Computed values

Task: estimate the rev-vdW-DF2 result for an ordered monolayer of the phosphonic acid C12H24F3O3P (R-PO(OH)2 → RPO3H* + H*, R = 12,12,12-trifluorododecyl, H* on a surface anion) on pristine (0001) face of the α polymorph of Al2O3 (3.41 molecules/nm², 2 per cell) (remark: this kind of calculation missed its lab check; such tilts were far too large; protons moved, so the layer isn't quite the equation's product; includes a rearrangement of the surface).
Answer: mean tilt of the tails from the surface normal 52 degrees

Task: estimate the rev-vdW-DF2 result for an ordered monolayer of the sulfonic acid C6H6O3S (R-SO3H → RSO3* + H*, R = phenyl, H* on a surface anion) on bare monoclinic HfO2(-111) (4.58 molecules per nm², 2 per cell) (remark: this kind of calculation missed its lab check; such tilts were far too large).
Answer: mean tilt of the tails from the surface normal 21.5 degrees

Task: estimate the rev-vdW-DF2 result for an ordered monolayer of the phosphonic acid C8H19O3P (R-PO(OH)2 → RPO3H* + H*, R = octyl, H* on a surface anion) on bare rutile TiO2(110) (5.23 molecules/nm², 2 per cell) (remark: this kind of calculation missed its lab check; sensitive to the slab's thickness; such tilts were far too large; not every molecule is bonded to the surface; protons moved, so the layer isn't quite the equation's product).
Answer: mean tilt of the tails from the surface normal 23.5 degrees

Task: estimate the rev-vdW-DF2 result for an ordered monolayer of the phosphonic acid C4H11O3P (R-PO(OH)2 → RPO3* + H2, R = butyl) on pristine Ru(0001) (4.54 molecules/nm², 2 per cell) (remark: this kind of calculation missed its lab check; such tilts were far too large).
Answer: mean tilt of the tails from the surface normal 41.5 degrees

Q: What does rev-vdW-DF2 give for an ordered monolayer of the thiol C18H38S (R-SH → RS* + ½ H2, R = octadecyl) on pristine Pt(111) (4.28 molecules/nm², 2 per cell) (remark: this kind of calculation missed its lab check; such tilts were far too large)?
A: The mean tilt of the tails from the surface normal is 41.5 degrees.

Task: estimate the rev-vdW-DF2 result for an ordered monolayer of the phosphonic acid C11H25O3P (R-PO(OH)2 → RPO3H* + ½ H2, R = undecyl) on bare Cu(100) (4.51 molecules per nm², 2 per cell) (remark: this kind of calculation missed its lab check; such tilts were far too large).
Answer: mean tilt of the tails from the surface normal 38.5 degrees

Task: estimate the rev-vdW-DF2 result for an ordered monolayer of the alkyne C10H18 (Si-H* + R-C≡CH → Si-CH=CHR*, R = octyl) on Si(100)-(2×1), with one H on each dimer atom (3.38 molecules per nm², 2 per cell) (remark: this kind of calculation missed its lab check; such tilts were far too large).
Answer: mean tilt of the tails from the surface normal 54.5 degrees

Q: What does rev-vdW-DF2 give for an ordered monolayer of the aminosilane C22H49NSi (O-H* + R-SiMe2(NMe2) → O-SiMe2R* + HNMe2, R = octadecyl) on α-quartz SiO2(0001) with a surface concentration of geminal silanols of 9.7 × 10¹⁴ cm⁻² (2.44 molecules/nm², 2 per cell) (remark: this kind of calculation missed its lab check; such tilts were far too large)?
A: The mean tilt of the tails from the surface normal is 63.5 degrees.

Task: estimate the rev-vdW-DF2 result for an ordered monolayer of the carboxylic acid C5H10O2 (R-COOH → RCOO* + ½ H2, R = butyl) on bare TiN(100) surface (3.2 molecules/nm², 2 per cell) (remark: this kind of calculation missed its lab check; such tilts were far too large).
Answer: mean tilt of the tails from the surface normal 88.5 degrees

Task: estimate the rev-vdW-DF2 result for an ordered monolayer of the phosphonic acid C12H27O3P (R-PO(OH)2 → RPO3H* + ½ H2, R = dodecyl) on pristine Ir(111) (4.49 molecules/nm², 2 per cell) (remark: this kind of calculation missed its lab check; such tilts were far too large).
Answer: mean tilt of the tails from the surface normal 41 degrees

Q: What does rev-vdW-DF2 give for an ordered monolayer of the thiol C4H10S (R-SH → RS* + H*, R = butyl, H* on a surface anion) on bare monoclinic ZrO2(-111) (4.51 molecules per nm², 2 per cell) (remark: this kind of calculation missed its lab check; such tilts were far too large; protons moved, so the layer isn't quite the equation's product)?
A: The mean tilt of the tails from the surface normal is 34 degrees.